DFT results

r2SCAN meta-GGA run on Zr2TiFe4As4 (Pm) finished: resistivity times mean free path along worst axis = 98.9 ×10⁻¹⁶ Ω m²
r2SCAN+rVV10 run on TbBi (Fm3̄m) (remark: metallic, and in good metals electrons carry most of the heat) finished: bulk over shear modulus = 1.62, longitudinal sound speed = 3.39 km/s, transverse sound speed = 1.97 km/s, mean sound speed = 2.19 km/s, Debye temperature = 207 K, minimum lattice thermal conductivity = 0.41 W/(m K)
r2SCAN+rVV10 shifted to the HSE06 gap run on Cs₂CdH₂Br₆ (C2/m) finished: onset of direct absorption at 1 per μm = 4.27 eV, calculated onset above band gap = 0.45 eV, onset of direct absorption at 10 per μm = 4.96 eV, direct absorption at 589 nm = 0.00 per μm, efficiency of an ideal solar cell 0.5 μm thick by direct absorption = 0.0 %
r2SCAN+U run on Cs5Ce2Cl12 (C2/m) finished: site moments (Ce) = 0.54 μB
r2SCAN meta-GGA run on MoAs₂ (C2/m) finished: mean Bader charge (Mo) = 0.76 e, mean Bader charge (As) = -0.38 e
r2SCAN+rVV10 run on La₃CBi (Pm3̄m) finished: states at the Fermi level per eV per atom of its element (La 5d) = 0.91, states at the Fermi level per eV per atom of its element (La 4f) = 0.13, states at the Fermi level per eV per atom of its element (C 2p) = 0.22, states at the Fermi level per eV per atom of its element (Bi 6s) = 0.015, states at the Fermi level per eV per atom of its element (Bi 6p) = 0.094
r2SCAN+rVV10 run on SnTa₃Te₆ (P6₃/mcm) finished: mean Bader charge (Sn) = 0.76 e, mean Bader charge (Ta) = 1.22 e, mean Bader charge (Te) = -0.74 e
r2SCAN meta-GGA run on CaAg₂Ga₂ (P4/nmm) finished: permittivity at 633 nm (ε1) = -18, permittivity at 633 nm (ε2) = 11